Computed values

a-SiO2 with OH coverage of 4.1 nm⁻², Si atom (in ClHSi; bonded to H and Cl, and to 2 O of the surface) of the adsorbed product of the step O-H* + O-SiHCl2* → (O)2SiHCl* + HCl (earlier: SiHCl3 binds at O-H and loses Cl as HCl), surface coverage 0.69 nm⁻²; HSE06 ΔSCF on r²SCAN+rVV10 geometries (remark: not checked against measurements; one small patch, and a learned potential made the glass; the surface is metastable, as it has a lower form; the product may have lower forms); ΔEb(Si 2p3/2) relative to the Si site with bonds to H and 3 Cl in an isolated SiHCl3 molecule -0.82 eV
InGaZnO4 (amorphous), O atom (bonded to 2 In and 2 Ga; 2.44 Å from the defect) at an O vacancy (charge 0; the missing O was bonded to 1 In, 1 Ga and 1 Zn; nearest metals In at 1.8 Å, Zn at 1.9 Å, Ga at 2.3 Å, In at 2.9 Å and In at 3.5 Å); r2SCAN (remark: such values missed their lab check; a learned potential made the glass); ¹⁷O C_Q 3.38 MHz; quadrupolar asymmetry 0.81
gas-phase dissociative electron attachment e⁻ + RhMeCl2 → RhMeCl + Cl⁻; B2GP-PLYP-D3(BJ)//ωB97X-D3(BJ) (remark: not checked against measurements; a ground state's spin is unsure); thermochemical threshold Eth(0 K) -0.64 eV
near-interface Ge dangling bond with three Ge back-bonds at HfO2/Ge(001), 0.6 Å from the bottom HfO2/Ge(001) interface (interface 2), on the Ge side; TASK (remark: one site in one model; shallow levels aren't counted); stable charge state throughout the Ge band gap -1 e